First-principles data

Q: What does optB88-vdW give for Ga_{Sn} (next to 6 S) in NbSn2S5Se [No. 1] (site fraction 1/8)?
A: The near-Fermi-level density of states (DOS, window half-width ≈ 0.4 eV) is 0.233 states/eV per atom.

Q: What does r²SCAN give for Pd2Al [No. 62]?
A: The near-Fermi-level density of states (DOS, window half-width ≈ 0.4 eV) is 0.341 states/eV per atom.

Task: estimate the LDA result for Mo3PtSe2S2Te4 [Cm].
Answer: near-Fermi-level density of states (DOS, window half-width ≈ 0.4 eV) 0.386 states/eV per atom

Task: estimate the r²SCAN+SOC result for NbRh [Pmma].
Answer: near-Fermi-level density of states (DOS, window half-width ≈ 0.4 eV) 0.855 states/eV per atom

Q: What does HSEsol give for a neutral N vacancy (next to 6 Zr) in CaZr3N4 [P63/mmc] (48-atom cell)?
A: The near-Fermi-level density of states (DOS, window half-width ≈ 0.4 eV) is 0.222 states/eV per atom.

Q: What does SG4 give for ZrRhCuZn [F222]?
A: The near-Fermi-level density of states (DOS, window half-width ≈ 0.4 eV) is 0.621 states/eV per atom.

Q: What does PBEsol give for a neutral Rh vacancy (5-fold site) in MgLa2Rh3Ge4 [P-4m2] (30-atom cell)?
A: The near-Fermi-level density of states (DOS, window half-width ≈ 0.4 eV) is 0.619 states/eV per atom.

Q: What does TM give for As_{Al} (site 3 of 3) in FeAl6 [No. 63] (site fraction 1/24)?
A: The near-Fermi-level density of states (DOS, window half-width ≈ 0.4 eV) is 0.386 states/eV per atom.

Q: What does r²SCAN give for PtZn3 [No. 139]?
A: The near-Fermi-level density of states (DOS, window half-width ≈ 0.4 eV) is 0.215 states/eV per atom.

Task: estimate the mBEEF result for S_{N} (next to 1 Mo and 5 Sc) in Sc3MoN4 [No. 13] (site fraction 1/16).
Answer: near-Fermi-level density of states (DOS, window half-width ≈ 0.4 eV) 0.201 states/eV per atom

Q: What does r²SCAN+SOC give for Nb3Zn [Pm-3n]?
A: The near-Fermi-level density of states (DOS, window half-width ≈ 0.4 eV) is 1.192 states/eV per atom.

Q: What does SOGGA give for Mg2Zr6Co3Ru5 [No. 6]?
A: The near-Fermi-level density of states (DOS, window half-width ≈ 0.4 eV) is 0.420 states/eV per atom.

Task: estimate the PBEsol result for Ba2NiPd3P8 [No. 115].
Answer: near-Fermi-level density of states (DOS, window half-width ≈ 0.4 eV) 0.316 states/eV per atom, arithmetic mean of the Voigt and Reuss shear moduli 35.65 GPa, modulus of elasticity (Hill average) 96.12 GPa, maximum zone-centre phonon frequency ω_max of the modelled cell 484.7 cm-1, mixing energy relative to BaPd2P4 and BaNi2P4 in the I4/mmm structure 7.252 meV/atom and Poisson's ratio (Voigt–Reuss–Hill average) 0.348

Task: estimate the LDA result for BaInAs [Pnma].
Answer: near-Fermi-level density of states (DOS, window half-width ≈ 0.4 eV) 0.220 states/eV per atom

Task: estimate the r²SCAN+rVV10 result for V_{Ca}× (next to 2 Ag and 6 Ga) in Ca6AgGa5 [No. 65] (calculated in a cell of 36 atoms).
Answer: near-Fermi-level density of states (DOS, window half-width ≈ 0.4 eV) 0.482 states/eV per atom

Task: estimate the BEEF-vdW result for V_{Al}× (site 1 of 2) in UNi2Al3 [No. 65] (calculated in a cell of 36 atoms).
Answer: near-Fermi-level density of states (DOS, window half-width ≈ 0.4 eV) 1.012 states/eV per atom, net spin magnetisation per cell 0.000 Bohr magnetons and maximum local spin moment 1.992 Bohr magnetons